Simulation summary

rev-vdW-DF2 gives a TaBr5 adsorbate on Al-terminated Al3Ta(110) bearing 17.2 H atoms nm⁻² (1.4 nm² cell) (remark: the surface itself rearranges; the layer rearranges into a higher form than its reference, and a lower one may exist; it may split as it lands; the search may have missed a lower arrangement of the layer; may include a further rebuilding of the surface) a shortest Ta–Al bond length between adsorbate and surface of 3.09 angstrom, a shortest Br–Al bond length between adsorbate and surface of 2.42 angstrom and a maximum Ta-Br bond length within the adsorbate of 2.82 angstrom.